Computed values

According to DFT-PBEsol, CdZn3W4O16 (P2) has a ΔEf of -2.0 eV per atom. At the DFT-HSE06 level, BaAg2SeTe (P3m1) shows a ΔEf of -1.0 eV per atom. At the DFT-HSE06 level, Rb2PbCd2Te4 (C2/m) shows a ΔEf of -0.8 eV per atom. At the WC level, SrRhSi6 (P4/mmm) shows a ΔEf of -0.3 eV per atom. According to MACE-MPA-0 (machine-learned potential), ZrSn3Se8 (R-3m) (remark: doubtful: it includes the strain energy of another functional's geometry) has a ΔEf of -0.6 eV per atom. At the DFT-r2SCAN level, La2MnCo3Ge4 (C222) shows a ΔEf of -0.5 eV per atom. At the PBEsol+SOC level, NbMo2Pt (P4/mmm) (remark: doubtful: it includes the strain energy of another functional's geometry) shows a ΔEf of -0.2 eV per atom. At the BLYP level, Hf2Ta2Al3 (P6/mmm) shows a ΔEf of -0.2 eV per atom.